DFT results

Formula  Space group  System  measured  Theory  Remark  Result
Na6Cl5I  Cmmm  -  -  PET-MAD-S 1.6 (machine-learned potential)  -  formation energy -1.99 eV atom⁻¹
Al4 S2 Se1 Te1  -  two-dimensional (2D) nanosheet  -  HSE06@PBE  doubtful  E_vac − E_CBM 3.57 eV
CuBiNF  P3m1  -  -  PBEsol  -  mean atomic volume 16.7 Å^3/atom
Ge2 Pb1 Te3  P-3m1  -  -  PBE  -  average electron effective mass 0.10 m_0
Ga1 In3 Se4  P3m1  -1% uniaxial strain along [1-100]  -  PBE+D3(BJ)  -  harmonic average of the effective mass of holes over crystal directions 0.138 m_0; energy difference ΔE with respect to the unstrained lattice 0.520 meV atom⁻¹; σ_uniaxial (tensile > 0) -0.586 GPa
Ta1 Te2  -  two-dimensional (2D) nanosheet, +1.5% biaxial strain in its plane  -  LDA  without LO-TO splitting  highest-frequency Γ mode without LO–TO splitting 206 cm-1
Al1 C3 Ta1 Zr1  C2/m  -  -  PBEsol  doubtful: it includes the strain energy of another functional's geometry  relative energy E_rel (reference: Imm2 ordering) 12.30 meV atom⁻¹
Al1 O6 Y3  R3  -3.6% uniaxial strain along [11-20], other dimensions held  -  PBEsol  -  average nearest-neighbor distance 1.998 Å; shortest Y–neighbor distance in the first coordination shell 2.127 Å; longest Y bond length in the first coordination shell 2.381 Å
Co1 Fe1 Mn1  I4mm  -  -  MACE-MPA-0 (machine-learned potential)  -  mean atomic volume 11.2 Å^3/atom
Ba2 O6 Pb1 Ti1  Fm-3m  -  -  PBEsol  -  average electron effective mass 0.37 m_0
Li1 Mn1 O2  P-1  -1.5% biaxial strain in the (001) plane  unstrained Li1 Mn1 O2 (orthorhombic, Pmmn): density = 4.2 g/cm³  PBE  -  cell length a 2.756 Å; unit cell dimension b 3.057 Å; c-axis length 5.099 Å; ρ 4.215 g/cm³; average nearest-neighbor distance 1.949 Å; shortest Li–neighbor distance in the first coordination shell 2.072 Å
Co2ZrPt2  I4/mmm  -  -  PBEsol  -  magnetic moment per atom 0.63 μ_B/atom
Au1 In1 O1  Cmme  -  -  r2SCAN  -  longest In bond length in the first coordination shell 2.349 Å
I6 Mn1 O18 Rb2  R-3  -  -  r2SCAN  -  magnetic moment per atom 0.11 μ_B/atom
C1 Ge1 Si8 Sn6  Cm  -  -  PBEsol  -  density of states within about 0.4 eV of the Fermi energy 0.224 states/eV per atom
NiAs-type TiS  -  -  -  LDA  -  density of states within about 0.2 eV of the Fermi energy 0.584 states/eV per atom